When tetragonal Sc₃ZnAl₂ (space group P4/mmm) is calculated with HSEsol, the lowest q = 0 optical phonon frequency ν_opt (minus sign if imaginary) is 121.9 cm^-1.

When rhombohedral PtSn₂Se₆ (space group R3̄) is calculated with r²SCAN+D3(BJ), the lowest q = 0 optical phonon frequency ν_opt (minus sign if imaginary) is 60.53 cm^-1.

We ran DFT (PBEsol) on WPd6Zn (space group P4/mmm) and found that its lowest q = 0 optical phonon frequency ν_opt (minus sign if imaginary) is 106.8 cm^-1, its phonon contribution to the basal-plane electrical resistivity at 300 K is 36.50 uOhm cm, its e-ph resistivity at 300 K (I ∥ c) is 64.42 uOhm cm, its electron-phonon coupling parameter is 0.196 and its conduction-electron mean free path at 300 K is 9.440 nm.

We ran r²SCAN+D3(BJ) on tetragonal Zn₂SnSe₄ (space group I4̄) and found that its lowest q = 0 optical phonon frequency ν_opt (minus sign if imaginary) is 71.55 cm^-1.

We ran r²SCAN+D3(BJ)-ATM on Rb2NaTa3O9 (space group P-3m1) (on the lattice of K2NaTa3O9) and found that its lowest q = 0 optical phonon frequency ν_opt (minus sign if imaginary) is 23.37 cm^-1, its average ε∞ is 4.952, its orientationally averaged refractive index in the long-wavelength limit is 2.225 and its birefringence Δn (ne − no) is -0.003.

When orthorhombic ScFeO₃ (space group Amm2) is calculated with hybrid DFT (HSE06) (remark: not the ground state), the lowest q = 0 optical phonon frequency ν_opt (minus sign if imaginary) is 195.6 cm^-1.

When tetragonal GeSi₃ (space group I4̄2d) (+3% uniaxial strain along [100], other dimensions held) is calculated with DFT (LDA), the lowest q = 0 optical phonon frequency ν_opt (minus sign if imaginary) is 117.7 cm^-1.

We ran r²SCAN+D3(BJ) on Ba2SrWO6 (space group C2/m) and found that its lowest q = 0 optical phonon frequency ν_opt (minus sign if imaginary) is 60.39 cm^-1, its average ε∞ is 4.115 and its orientationally averaged refractive index in the long-wavelength limit is 2.029.